Computed values

ZrTaCoSi2 (I-4m2), (100) surface, 3.8 Å film by r²SCAN -> magnetic moment 0.25 μB/atom
CoMg4 (C2/c) by rMS-RPBEl -> magnetic moment 0.24 μB/atom
Pd2FeO6 (P-31m), 2D sheet, 3L by LDA+U -> magnetic moment 0.22 μB/atom
Ti3CrCuTe8 (R3m) by HSE -> magnetic moment 0.23 μB/atom
CrAg2O2 (P-3m1) by MS-B86bl -> magnetic moment 0.55 μB/atom
CrSnInF6 (P3), 2D sheet, 2L by MS1 -> magnetic moment 0.33 μB/atom
NbV4Fe5 (P4/mmm), (110) surface, 5.9 Å film by WC (remark: doubtful) -> magnetic moment 0.14 μB/atom
Co4IrRu2(11-20) slab (R3m), 6.5-Å-thick slab by optPBE-vdW -> magnetic moment 0.87 μB/atom
AlCu2Co, film with its surfaces parallel to the (11-20) planes, thickness: approx. 8 Å by GGA-PBEsol -> magnetic moment 0.26 μB/atom
Ni2Pt3Co(010) slab (Cmmm), 5.7-Å-thick slab by GAM -> magnetic moment 0.87 μB/atom
Np2Se5(001) slab (P42/nmc), 10.3-Å-thick slab by GGA-PBEsol (remark: doubtful: the k-mesh, or the interpolation on it, may be too coarse) -> magnetic moment 0.95 μB/atom
NiCoRu(110) slab (I4mm), 10.8-Å-thick slab by HSE (remark: doubtful) -> magnetic moment 1.62 μB/atom
μ-Fe7Ta6(10-11) slab, 8.2-Å-thick slab by GGA-PBEsol -> magnetic moment 0.74 μB/atom
NiPt6Co2 (Fmmm) by r²SCAN+rVV10 -> magnetic moment 0.81 μB/atom
VCs2F4(001) slab (I4/mmm), 7.3-Å-thick slab by HSE (remark: not the ground state) -> magnetic moment 0.43 μB/atom
Mg2FeGa3 (Cmcm) by r²SCAN -> magnetic moment 0.35 μB/atom
BaMnRuP2 (I-4m2) by WC -> magnetic moment 0.32 μB/atom
Co5Cr, film with its surfaces parallel to the (100) planes, approx. thickness: 7 Å, orientation: {110} (parent cubic basis), substitution: Mn for outermost Co by LDA (remark: doubtful) -> magnetic moment 1.28 μB/atom
CuNi2 (C2/c) by HSEsol (remark: doubtful: the cells may be in different spin or electronic states, so their differences needn't come from the stated change) -> magnetic moment 0.58 μB/atom
NiPtFe4, film with its surfaces parallel to the (110) planes, approximately 8 Å thick, indexed in the unit cell of the ordered structure by HSEsol -> magnetic moment 2.29 μB/atom
Cr2Pt6B (Fm-3m), (111) surface, 9.2 Å film by r²SCAN -> magnetic moment 0.79 μB/atom
FeAsO4(100) slab (Pmn21), 8.7-Å-thick slab by PBEsol+U (remark: not the ground state) -> magnetic moment 0.83 μB/atom
Ga4Zr4TiHf (P4/m) by LDA -> magnetic moment 0.11 μB/atom
Co4Ru4Si3Ge (Pm) by r²SCAN -> magnetic moment 0.44 μB/atom